DFT results

single Ir adatom on monolayer h-BN by HSE06//r²SCAN+rVV10 (remark: the same calculation in r2SCAN+rVV10 missed its lab check on barriers; functionals disagree on its spin) → hopping diffusion barrier in the easiest direction 0.083 eV
Pb adatom on Nb(110) by PBEsol (remark: the same calculation in r2SCAN+rVV10 missed its lab check on barriers) → hopping diffusion barrier in the easiest direction 0.192 eV
single In adatom on a clean TiN(111) slab terminated by Ti by RPBE (remark: the same calculation in r2SCAN+rVV10 missed its lab check on barriers; the program warned about an electronic state; the slab's magnetism may be an artefact) → hopping diffusion barrier in the easiest direction 0.072 eV
isolated W_ad on Rh(111) with a 1/4 ML C adlayer by r²SCAN+rVV10 (remark: not checked against measurements; the adatom is metastable, as it's lower once it enters or rearranges the surface; it may sink or react before it hops; the program warned about an electronic state; the slab's magnetism may be an artefact; the added element's arrangement is assumed) → hopping diffusion barrier in the easiest direction 1.230 eV
one Zr adatom on adsorbate-free anatase TiO2(101) by rev-vdW-DF2 (remark: the same calculation in r2SCAN+rVV10 missed its lab check on barriers; the adatom is metastable, as it's lower once it enters or rearranges the surface) → hopping diffusion barrier in the easiest direction 1.743 eV
Zr adatom on Ti(0001) by r²SCAN+rVV10 (remark: this method missed its lab check on barriers) → hopping diffusion barrier in the easiest direction 0.138 eV
isolated Cu adatom on Al(111) with 25% Ta in the top layer by RPBE (remark: not checked against measurements; the adatom is metastable, as it's lower once it enters or rearranges the surface; the added element's arrangement is assumed) → hopping diffusion barrier in the easiest direction 0.272 eV
Nb adatom on Mo(100) by PBEsol (remark: the same calculation in r2SCAN+rVV10 missed its lab check on barriers) → hopping diffusion barrier in the easiest direction 1.093 eV, barrier for exchange with a surface atom 1.527 eV